Simulation summary

## trigonal SnSi$_{4}$C$_{3}$Ge$_{2}$ (P3m1, no. 156)
GGA-PBE results
near-Fermi-level density of states (DOS, window half-width ≈ 0.2 eV): 0.204 states/eV per atom

## orthorhombic ZnSnSe$_{2}$ (Imma, no. 74)
rev-vdW-DF2 results
near-Fermi-level density of states (DOS, window half-width ≈ 0.2 eV): 0.267 states/eV per atom

## SnGe6Si (R3m), +1% biaxial strain in the (11-20) plane
GGA-PBEsol results
near-Fermi-level density of states (DOS, window half-width ≈ 0.2 eV): 0.036 states/eV per atom
strain energy: 1.953 meV/atom
average in-plane normal stress (+ tensile, − compressive): 1.388 GPa

## FeMoPPb (Pm)
vdW-DF-C09 results
near-Fermi-level density of states (DOS, window half-width ≈ 0.2 eV): 0.540 states/eV per atom
electron spin polarization in an energy window around E$_{F}$: -22.97 %
maximum local spin moment: 1.043 μ_B

## cubic Mo$_{2}$Co (Fm$\bar{3}$m, no. 225)
GGA-PBEsol results
near-Fermi-level density of states (DOS, window half-width ≈ 0.2 eV): 1.272 states/eV per atom

## trigonal ZrMo$_{3}$N$_{4}$ (P$\bar{3}$m1, no. 164), pressure: 3 GPa
rev-vdW-DF2 results
near-Fermi-level density of states (DOS, window half-width ≈ 0.2 eV): 0.389 states/eV per atom

## tetragonal LiLaBi$_{2}$ (P4/nmm, no. 129), [110] axis strained by +1.5%, remaining dimensions unchanged
GGA-PBEsol results
remark: doubtful
near-Fermi-level density of states (DOS, window half-width ≈ 0.2 eV): 0.321 states/eV per atom
strain energy: 1.340 meV/atom

## beta-molybdenum monoboride (Cmcm, no. 63)
LDA (VWN) results
near-Fermi-level density of states (DOS, window half-width ≈ 0.2 eV): 0.459 states/eV per atom
average band velocity magnitude at E$_{F}$: 5.771 10⁵ m/s

## trigonal PbSi$_{4}$C$_{4}$Sn (P3m1, no. 156), ε$_{biax}$ = +2.4% in the (0001) plane, all other strains zero
rev-vdW-DF2 results
near-Fermi-level density of states (DOS, window half-width ≈ 0.2 eV): 0.188 states/eV per atom
strain energy: 17.03 meV/atom
average in-plane normal stress (+ tensile, − compressive): 7.281 GPa

## orthorhombic AuCuIn$_{8}$ (C222, no. 21), ε$_{biax}$ = -3% in the (001) plane
GGA-PBE results
remark: doubtful
near-Fermi-level density of states (DOS, window half-width ≈ 0.2 eV): 0.381 states/eV per atom

## trigonal HfSe$_{2}$ (hafnium diselenide) (P$\bar{3}$m1, no. 164), fixed HfS$_{2}$ cell
LDA results
near-Fermi-level density of states (DOS, window half-width ≈ 0.2 eV): 0.158 states/eV per atom
average band velocity magnitude at E$_{F}$: 4.269 10⁵ m/s

## hexagonal LiCuSi (P$\bar{6}$2m, no. 189)
r²SCAN results
near-Fermi-level density of states (DOS, window half-width ≈ 0.2 eV): 0.313 states/eV per atom

## orthorhombic MoNbCN (Pmm2, no. 25)
SCAN results
near-Fermi-level density of states (DOS, window half-width ≈ 0.2 eV): 0.135 states/eV per atom

## GeSi3C3Sn (P3m1)
LDA results
near-Fermi-level density of states (DOS, window half-width ≈ 0.2 eV): 0.250 states/eV per atom

## trigonal NbMoS$_{3}$Se (P3m1, no. 156), -0.5% strain applied along the [1$\bar{1}$00] axis
GGA-PBE results
near-Fermi-level density of states (DOS, window half-width ≈ 0.2 eV): 0.444 states/eV per atom

## hexagonal PtGe$_{2}$ (platinum digermanide) (P6/mmm, no. 191)
WC results
near-Fermi-level density of states (DOS, window half-width ≈ 0.2 eV): 0.668 states/eV per atom
average band velocity magnitude at E$_{F}$: 6.178 10⁵ m/s